With r2SCAN, we obtain for Ca₁₀As₂S₇ (C2/m, no. 12) a density ρ of 2.76 g cm⁻³, a decomposition energy (negative if stable) of 29 meV atom⁻¹ and an atomization energy per atom of 4.63 eV atom⁻¹. Calculations on Cu₃AsTe₄ (Pmn2₁, no. 31) with r2SCAN yield a density ρ of 6.10 g cm⁻³, a decomposition energy (negative if stable) of 18 meV atom⁻¹, an atomization energy per atom of 3.01 eV atom⁻¹ and a DOS at the Fermi level of 0.42 per eV per atom. Calculations on Ta₂MoSi (P4₂/nbc, no. 133) with r2SCAN yield a density ρ of 12.49 g cm⁻³, an atomization energy per atom of 6.92 eV atom⁻¹ and a DOS at the Fermi level of 0.613 per eV per atom. With r2SCAN, we obtain for Tl₂Hf₄N₃ (R3̄m, no. 166) a density ρ of 13.68 g cm⁻³, a decomposition energy (negative if stable) of 80 meV atom⁻¹, an atomization energy per atom of 6.13 eV atom⁻¹ and a DOS at the Fermi level of 0.27 per eV per atom. Calculations on Ba₂VSe₄ (P2₁/m, no. 11) with r2SCAN+rVV10 yield a density ρ of 5.06 g cm⁻³, a decomposition energy (negative if stable) of 3 meV atom⁻¹ and an atomization energy per atom of 4.63 eV atom⁻¹. With r2SCAN, we obtain for Sc₂Th₃N₆ (C2/m, no. 12) a density ρ of 8.03 g cm⁻³, a decomposition energy (negative if stable) of 351 meV atom⁻¹ and an atomization energy per atom of 6.58 eV atom⁻¹. Calculations on Ta₂Ru₄SnGe (P3̄m1, no. 164) with r2SCAN yield a density ρ of 12.18 g cm⁻³, a decomposition energy (negative if stable) of 257 meV atom⁻¹, an atomization energy per atom of 6.17 eV atom⁻¹ and a DOS at the Fermi level of 0.77 per eV per atom. With r2SCAN, we obtain for CuHgZn₂InS₅ (P1, no. 1) a density ρ of 5.21 g cm⁻³, a decomposition energy (negative if stable) of 16 meV atom⁻¹ and an atomization energy per atom of 3.11 eV atom⁻¹. With r2SCAN, we obtain for Rh2MnSb (I4/mmm) a density ρ of 10.38 g cm⁻³, a decomposition energy (negative if stable) of 29 meV atom⁻¹, an atomization energy per atom of 4.66 eV atom⁻¹ and a DOS at the Fermi level of 0.32 per eV per atom. Calculations on KCa2La2BiFe2TiO12 (P-1) with r2SCAN yield a density ρ of 5.56 g cm⁻³ and an atomization energy per atom of 5.73 eV atom⁻¹. Calculations on Mo₃S₇Br₄ (C2/m, no. 12) with r2SCAN+D4 yield a density ρ of 3.53 g cm⁻³. Experiment gives Nb2O5 (C2/c) a density of 5.29 g/cm³ (B, X-ray). Experiment gives Nb2O5 (phase not stated) a cohesive energy of 6.85 eV per atom (atomization enthalpy at 298 K, from measured heats, thermochemical cycle). Calculations on niobium pentoxide (C2/c, no. 15) with r2SCAN yield a density ρ of 4.51 g cm⁻³, a decomposition energy (negative if stable) of 6 meV atom⁻¹ and an atomization energy per atom of 6.73 eV atom⁻¹. With r2SCAN, we obtain for Fe₇Rh₆ (R3̄, no. 148) a density ρ of 9.71 g cm⁻³, a decomposition energy (negative if stable) of -1 meV atom⁻¹, an atomization energy per atom of 5.24 eV atom⁻¹ and a DOS at the Fermi level of 0.68 per eV per atom. With r2SCAN, we obtain for GeO (P212121) a density ρ of 4.77 g cm⁻³, a decomposition energy (negative if stable) of 190 meV atom⁻¹ and an atomization energy per atom of 4.53 eV atom⁻¹. With r2SCAN, we obtain for Ca₇La₅Os₄O₂₄ (P1, no. 1) a density ρ of 6.54 g cm⁻³ and an atomization energy per atom of 6.13 eV atom⁻¹. Calculations on Ca₄MnSi₃ (I4/mcm, no. 140) with r2SCAN yield a density ρ of 2.54 g cm⁻³, a decomposition energy (negative if stable) of 105 meV atom⁻¹, an atomization energy per atom of 3.65 eV atom⁻¹ and a DOS at the Fermi level of 0.16 per eV per atom.